Computed values

Within DFT (r2SCAN), substitutional Bi on the Te site (Bi_Te) in Fr2ZnTe2 in C2/c, #15 (1 in every 12 substituted) is found to have an a of 10.79 Å, a b-axis length of 15.65 Å, a unit-cell parameter c of 7.263 Å, an average bond length at the dopant site (2 nearest neighbors) of 2.767 Å and a change in cell volume per atom of 0.773 %. Within DFT (r2SCAN), Ta substituting for Ti in Ti2Ni3Si4 in P-3m1 (1 in 8) is found to have an a of 3.803 Å, a unit-cell parameter c of 10.11 Å, an average bond length at the dopant site (3 nearest neighbors) of 2.422 Å and a change in cell volume per atom of 0.186 %. Within hybrid DFT (HSE06), substitutional Sn on the Bi site (Sn_Bi) in BaBi2Al2O7 in R32, #155 (1 in every 8 substituted) is found to have an a of 5.527 Å, a unit-cell parameter c of 24.25 Å, an average bond length at the dopant site (3 nearest neighbors) of 1.964 Å and a change in cell volume per atom of 0.024 %. Cl substituting for O (next to 1 Ni and 2 W) in NiWO4 in P2/c (1 in 16) was studied in DFT (r2SCAN) (remark: not the ground state), where its a equals 4.716 Å, its b-axis length equals 5.727 Å, its unit-cell parameter c equals 5.006 Å, its average bond length at the dopant site (3 nearest neighbors) equals 2.366 Å and its change in cell volume per atom equals 6.111 %. Within DFT (r2SCAN), substitutional Zn on the Al site (Zn_Al) in Ti8Al2CN5 in P-3m1, #164 (dopant: Zn, 25%) is found to have an a of 2.994 Å, a unit-cell parameter c of 23.37 Å, an average bond length at the dopant site (12 nearest neighbors) of 2.899 Å and a change in cell volume per atom of -0.052 %. Within r2SCAN+D3(BJ), Ga4Se3S in C2/m, #12 is found to have an a of 32.61 Å, a b-axis length of 3.711 Å and a unit-cell parameter c of 6.423 Å. Substitutional As on the Ge site (As_Ge) (9-fold site) in SmRh6Ge4 in P-6m2, #187 (1 in every 12 substituted) was studied in DFT (PBEsol), where its a equals 7.138 Å, its unit-cell parameter c equals 3.819 Å, its average bond length at the dopant site (9 nearest neighbors) equals 2.493 Å and its change in cell volume per atom equals 0.071 %. SrMgZn2Si2 in P-3m1, #164 was studied in DFT (r2SCAN), where its a equals 4.199 Å, its unit-cell parameter c equals 7.908 Å, its crystal density equals 4.109 g cm⁻³, its ⟨dNN⟩ equals 2.645 Å and its min. internuclear distance equals 2.437 Å. Within DFT (r2SCAN), SrSn2Te3 in Pmc21, #26 is found to have an a of 4.353 Å, a b-axis length of 11.89 Å and a unit-cell parameter c of 7.980 Å. Cl substituting for Se in NaSe in P63/mmc (1 in 16) was studied in DFT (r2SCAN), where its a equals 4.618 Å, its unit-cell parameter c equals 10.94 Å, its mean separation between the doped site and its nearest neighbour (NN) equals 2.904 Å and its change in cell volume per atom equals -0.012 %. Within DFT (r2SCAN), V11Ir in C2/m is found to have an a of 7.318 Å, a b-axis length of 12.55 Å and a unit-cell parameter c of 4.234 Å. Substitutional C on the N site (C_N) (site 1 of 2) in Ti4GeN3 in P63/mmc, #194 (dopant: C, 5.56%) was studied in DFT (r2SCAN), where its a equals 3.009 Å, its unit-cell parameter c equals 22.70 Å, its average bond length at the dopant site (6 nearest neighbors) equals 2.121 Å and its change in cell volume per atom equals 0.250 %.